DFT results

The reaction O-H* + HfCl4 → O-HfCl3* + HCl (first ligand exchange) on amorphous Ta2O5 surface with 4.7 OH groups per square nanometer (1.27 nm² cell) was studied in RPBE//r²SCAN+rVV10 (remark: r2SCAN+rVV10 missed its lab check on barriers; one patch of a glass that a learned potential made), where its transition-state energy above the adsorbed reactants equals 0.21 eV, its relative energy of the TS (separated reactants = 0) equals -0.08 eV and its activation barrier for the reverse reaction, starting from the adsorbed products equals 0.36 eV.
The metal atom (of those within 4 Å) whose 1s level changes most at interstitial H (charge +1) in amorphous InGaZnO4 quenched at 270 K/ps was studied in r²SCAN ΔSCF (remark: not checked against measurements; a learned potential made the glass; without the cell's charged background, about 0.2 eV higher per unit of positive charge; some sites include a lasting rearrangement of the glass), where its Zn 2p chemical shift with respect to the average Zn 2p binding energy in the defect-free film, highest of 12 sites where that atom is zinc equals 1.13 eV, its mean Zn 2p core-level binding-energy shift over the 4 sites bonded to 3 O (relative to the Zn mean in the defect-free film) equals 0.63 eV and its mean Zn 2p core-level binding-energy shift over the 7 sites bonded to 4 O (relative to the Zn mean in the defect-free film) equals 0.27 eV.
Within r²SCAN+rVV10, the reaction [C6H4N3]* + MoCl5 → Cl* + [C6H4N3]MoCl4 at a full inhibitor layer of benzotriazole (bound by benzotriazole + OH* → C6H4N3* + H2O; 3.6 per nm²) on amorphous Al2O3 with 7.2 OH per nm² (1.11 nm² cell) (remark: not checked against measurements; from a constrained structure, not a true saddle; one patch of a glass that a learned potential made; the slab has a lower form) is found to have an E_TS − E(separated reactants) of 1.69 eV and a ΔE‡ (from the adsorbed state) of 2.29 eV.
perovskite-type SrTiO3 in which calcium replaces 7 of the strontium atoms in 8 formula units (one quasi-random cell, stress-free) was studied in r²SCAN+rVV10 (remark: not checked against measurements), where its E_form from 0.125 perovskite-type SrTiO3 and 0.875 perovskite-type CaTiO3 equals 34.1 meV per formula unit.
Within hybrid DFT (HSE06), a complex of a gallium vacancy defect and a fluorine interstitial defect in hexagonal gallium(III) nitride (charge -1, spin 1/2, about C1 symmetry, nucleus: Ga with 4 N at 1.92 to 1.96 Å, 1.92 Å from the atom with the most spin) is found to have a ⁶⁹Ga quadrupolar coupling constant C_Q of 12.2 MHz, a η_EFG of 0.61, a site spin magnetisation (Voronoi-cell integration) of -0.005 electrons, a local s-channel spin population (PAW-sphere projection) of -0.006 electrons, a N_p↑ − N_p↓ in the atom's PAW sphere of -0.012 electrons and an integrated d spin density inside the atomic PAW sphere of 0.008 electrons.
Within r²SCAN+rVV10, a 4-layer MoSe2 system with the bottom-to-top layer order AbA, CaC, AbA, BcB (sites lettered from the bottom, anions in capitals) (remark: not checked against measurements) is found to have a VBM at Γ relative to the vacuum level above of -5.303 eV, a VBM weight on layer 1 from the bottom of 6 %, a VBM weight on layer 2 from the bottom of 30 %, a VBM weight on layer 3 from the bottom of 47 %, a VBM weight on layer 4 from the bottom of 17 % and a CBM at 0.56 of Γ→K vs. vacuum (top surface) of -4.174 eV.
Within a mean-field microkinetic model on optB88-vdW//rev-vdW-DF2 (worse than guessing on published processes), thermal ALD of Ni2Si on Ni-terminated δ-Ni2Si(100) (b < a < c setting) using Ni(CH2CHCH2)2 followed by SiH2Cl2 (doses: 10 Pa for 2 s then 100 Pa for 10 s, with 5 s purges) (remark: this model missed its lab check; growth from the precursor alone may be false; the precursor already loosens a ligand as it lands; the model has no sink for the precursor's carbon, so any that stays limits growth; some by-products' volatility is assumed; self-limited growth, off the film's composition; the amount may depend on the film's assumed reach; growth that counts as self-limited may still rise with the dose) is found to have a net Ni GPC at 200 °C of 17 atoms/nm² and a net Si GPC at 200 °C of 25 atoms/nm².
The reaction HfI4 → HfI3* + I* at a full inhibitor layer of pyridine (bound by pyridine → pyridine*; 2.5 per nm²) on clean Ru(0001) (1.57 nm² cell) was studied in optB88-vdW//r²SCAN+rVV10 (remark: not checked against measurements; from a constrained structure, not a true saddle; the inhibitors move aside, over an unknown barrier), where its E_TS − E(separated reactants) equals -1.68 eV and its transition-state energy difference between the inhibited and uninhibited surfaces (inhibited − uninhibited, each at its best site) equals 2.96 eV.
Within scalar-relativistic r²SCAN, a single gas-phase pair of neutral Mo and I atoms (lowest electronic state found, head-on collision, by centre-of-mass energy) (remark: not checked against measurements) is found to have an apsis of the collision at 1 eV of 2.048 Å, an apsis of the collision at 3 eV of 1.960 Å, an apsis of the collision at 10 eV of 1.782 Å, an apsis of the collision at 30 eV of 1.549 Å, an apsis of the collision at 100 eV of 1.248 Å and an apsis of the collision at 300 eV of 0.971 Å.
Within transition-state theory on ωB97M-V//r²SCAN+rVV10, (2,4-dimethylpentadienyl)(ethylcyclopentadienyl)ruthenium adsorbed on a full inhibitor layer of trimethoxy(propyl)silane (bound by Si(nPr)(OMe)3 + H* → SiC5H13O2* + CH4O; 2.8 per nm²), less one molecule per cell, on OH-terminated amorphous SiO2 (4.1 OH nm⁻²) (1.45 nm² cell, gas at 10 Pa) (remark: not checked against measurements; one patch of a glass that a learned potential made; the slab has a lower form; with estimated vibrations) is found to have a log10 of the equilibrium fractional coverage by the intact molecule at 250 °C, ignoring reactions of -5.6.
InGaZnO4 in the R3m structure with 11.1% Sn occupancy of the Ga positions (dopant density 1.4×10²¹ cm⁻³) (crystal with Ga and Zn in separate layers, periodic array of neutral dopants, at the undoped r2SCAN lattice, no spin-orbit coupling) was studied in DFT (r2SCAN) (remark: not checked against measurements), where its E_F − E_C (undoped host with the same number of electrons in jellium) equals 1.344 eV.
gaseous FeBr2(CO) (name: dibromo(carbonyl)iron) was studied in ωB97X-D3(BJ), where its q_Hirshfeld(Fe) equals 0.34 e, its charge on each bromine atom by Hirshfeld partitioning equals -0.25 e, its Hirshfeld (stockholder) charge of bound CO equals 0.17 e, its Hirshfeld spin population on the Fe atom equals 3.61, its Hirshfeld spin population on each Br atom equals 0.17 and its Hirshfeld spin density on the CO ligand equals 0.04.